First-principles data

Calculations on Pb3HfZrO7 (space group I4mm, No. 107) with PBEsol yield a formation energy per atom of -2.31 eV atom⁻¹.

With PBE+D3(BJ), we obtain for W3ReSe8 (space group P-6m2) (at 1.5 GPa) an atomic volume of 19.2 Å³ per atom.

With PBEsol, we obtain for Li2FeTe2 (space group P-4m2, No. 115) (remark: not the ground state) a near-Fermi-level density of states (DOS, window half-width ≈ 0.2 eV) of 0.778 states/eV per atom, a spin polarization near the Fermi level of -98.03 % and a maximum site-projected spin moment of 3.543 μB.

Calculations on Cd3S2Se (space group P3m1, No. 156) (uniaxial strain ε = -1% along [0001]) with HSE06@PBE yield a computed minimum direct band gap of 1.507 eV.